First-principles data

We ran r2SCAN+D3(BJ) on a 2D slab of Bi₂S₄Sb₄Te₅ (space group Cm, No. 8) (layer count 1) and found that its electron affinity is 4.5 eV. We ran HSE06+D3 on a sheet of SnZnS2 (space group Cm) (1 layer) (remark: doubtful) and found that its electron affinity is 3.8 eV. When a 2D slab of GaHgITe (space group P3m1, No. 156) (layer count 1) is calculated with r2SCAN+D3(BJ) (remark: doubtful), the electron affinity is 3.7 eV. We ran r2SCAN on a (010) slab of SnGe₅ (tin germanide) (space group P2₁/m, No. 11) (4.1-Å-thick slab passivated with hydrogen) and found that its electron affinity is 3.0 eV. We ran PBEsol on the (100) surface of Ga3N2P (space group C2) (5.1 Å film) and found that its electron affinity is 4.5 eV. We ran HSE06 on a (001) slab of Zn₂WO₄ (zinc tungsten oxide) (space group C2/c, No. 15) (slab thickness = 8.7 Å) (remark: doubtful: the cells may differ in a second way, such as a distortion that only some of them made, so their differences needn't come from the stated change) and found that its electron affinity is 3.0 eV. We ran r2SCAN on a (001) slab of AsRhS (space group P2₁3, No. 198) (slab thickness = 14.4 Å) and found that its electron affinity is 4.8 eV. When a (010) slab of FO₇Ta₃ (space group Cmmm, No. 65) (slab thickness = 10.7 Å) is calculated with EV93, the electron affinity is 2.5 eV. We ran LDA on the (001) surface of Cu4ZrS4 (space group I-42m) (21.4 Å film) and found that its electron affinity is 4.6 eV. We ran SCAN+rVV10 on a (001) slab of Zn₂ZrF₈ (zinc zirconium fluoride) (space group C2/m, No. 12) (slab thickness = 12.8 Å) and found that its electron affinity is 3.4 eV. When a (001) slab of GeSe₃Sr (space group C2/m, No. 12) (slab thickness = 4.7 Å) is calculated with HSE06, the electron affinity is 3.2 eV. We ran r2SCAN+rVV10 on a 2D slab of ordered Sn₀.₅Ge₀.₅Se (space group P2₁/m, No. 11) (2-layer-thick film) and found that its electron affinity is 3.6 eV. We ran PBEsol on a (110) slab of CaGaI₃ (calcium gallium iodide) (space group C2/m, No. 12) (slab thickness = 6.5 Å) and found that its electron affinity is 3.0 eV. We ran r2SCAN+rVV10 on a (001) slab of Sr₂CrN₃ (strontium chromium nitride) (space group P1̄, No. 2) (slab thickness = 12.1 Å) and found that its electron affinity is 2.1 eV. We ran PBEsol on a (110) slab of NiAlS₂ (nickel aluminum sulfide) (space group I4̄2d, No. 122) (slab thickness = 7.3 Å) and found that its electron affinity is 5.3 eV. We ran TASK on the (10-10) surface of HfPo (space group P63/mmc) (12.8 Å film) and found that its electron affinity is 3.0 eV. When a 2D slab of At₂CLu₂ (space group P3̄m1, No. 164) (layer count 1) is calculated with r2SCAN+D3(BJ), the electron affinity is 4.0 eV. We ran r2SCAN on a (010) slab of BaClN₃ (space group P2₁/m, No. 11) (slab thickness = 4.4 Å) and found that its electron affinity is 1.8 eV. We ran LDA on a (010) slab of SrS₃ (strontium sulfide) (space group Aea2, No. 41) (slab thickness = 12.1 Å) and found that its electron affinity is 3.9 eV. When a 2D slab of ZrSnSe₄ (zirconium tin selenide) (space group Imm2, No. 44) (layer count 1) is calculated with vdW-DF-cx (remark: doubtful), the electron affinity is 4.7 eV. When the (11-20) surface of CdAlAsSe (space group R3m) (4.1 Å film) is calculated with r2SCAN, the electron affinity is 3.4 eV. We ran HSEsol on a (112̄0) slab of RbLiPbCl₆ (rubidium lithium lead chloride) (space group P312, No. 149) (slab thickness = 9.9 Å) and found that its electron affinity is 6.0 eV. We ran r2SCAN on a (112̄0) slab of ordered AlP₀.₄Sb₀.₆ (space group R3m, No. 160) (slab thickness = 8.3 Å) and found that its electron affinity is 4.1 eV. When a (001) slab of ordered Ge₀.₅Si₀.₅O₂ (space group P2₁/c, No. 14) (slab thickness = 4.7 Å) is calculated with r2SCAN, the electron affinity is 3.5 eV.